LAK predicts that ScZrRu2 [Fm-3m, cubic] (remark: doubtful: the average over energy may be far from the value at the Fermi level itself, and can even change the other way) has a density of states within about 0.4 eV of the Fermi energy of 0.443 states/eV per atom. hybrid DFT (HSE06) gives the Ta2AlC MAX phase (11-20) surface [P6_3/mmc, hexagonal] (4.6 Å film) a calculated energy gap of 0.00 eV. In experiments on bulk Ta2AlC (211 MAX phase, P63/mmc), the band gap is 0 eV (a metal, no gap). DFT (r2SCAN) predicts that Co2Pt3Ni [P1, triclinic] has a density of states within about 0.4 eV of the Fermi energy of 0.818 states/eV per atom, a spin polarisation of the electronic states near the Fermi level of -59.13 % and a largest atomic spin magnetic moment of 2.145 μB. PBEsol+SOC gives the M'-type GdTaO4 (010) surface (10.9 Å film) a valence band maximum below the vacuum level of 7.36 eV. DFT (r2SCAN) gives Au substituting for Cd (site 1 of 2) in Cd2Zn5S7 [Cm, monoclinic] (1 in 4) a cell parameter a of 12.92 Å, a b lattice parameter of 3.846 Å, a lattice constant c of 11.83 Å, an average nearest-neighbor distance at the 4-coordinate dopant site of 2.473 Å and a ΔV_atom/V_atom of -0.945 %. TPSS predicts that CaTlInPbBr6 [R3, rhombohedral] has a cell volume per atom of 37.9 Å³ per atom. DFT (r2SCAN) predicts that Hf3Nb6Al5Hg [Cmmm, orthorhombic] (close pair) has a density of states within about 0.4 eV of the Fermi energy of 0.708 states/eV per atom and a pairwise interaction energy ΔE_int (positive = repulsive) of -0.035 eV. hybrid DFT (HSE06) gives the CsCo2P2 (100) surface [I4/mmm, tetragonal] (5.5 Å film) a calculated energy gap of 0.00 eV.